[DFT-PBEsol] SrSiVBiO8 in P3: formation energy = -2.08 eV/atom
[DFT-r2SCAN] RhMnAs(112̄0) surface in P6₃mc, No. 186, 6.0 Å film: density of states within about 0.2 eV of the Fermi level = 0.546 states/eV per atom, spin polarisation near the Fermi level = 2.41 %, largest spin moment on one atom = 4.000 μB
[r2SCAN+SOC] BaSrAg8Zn2 in P-6m2: formation energy = -0.18 eV/atom
[r2SCAN+SOC] Sc4Ga3Si in Pmm2, Ge substituting for Si, 1 in 4 (remark: doubtful: it includes the strain energy of another functional's geometry): substitution energy = -0.16 eV
[PBEsol+DMFT] Ni₆Pt₂Fe(100) surface in C2/m, No. 12, 7.7 Å film: largest lasting moment of a d shell in the paramagnet = 2.678 μB, largest instantaneous moment of a d shell = 2.854 μB
[DFT-PBEsol] Ni₃RhY₄ in Pmm2, No. 25, Fe atom occupying a Ni lattice site (site 1 of 3), 1 in 12: substitution energy = 1.18 eV
[r2SCAN+SOC] D024 Pd₃Ti, Na atom occupying a Ti lattice site (site 2 of 2), 1 in 12 (remark: doubtful: the average over energy may be far from the value at the Fermi level itself, and can even change the other way): density of states within about 0.4 eV of the Fermi level = 0.309 states/eV per atom
[DFT-HSE06] Fe2Pd6Ag, (001) film, about 8 Å thick (on the ordered crystal's own axes), with Co for the outermost Fe: density of states within about 0.2 eV of the Fermi level = 0.280 states/eV per atom, spin polarisation near the Fermi level = -17.87 %, largest spin moment on one atom = 2.603 μB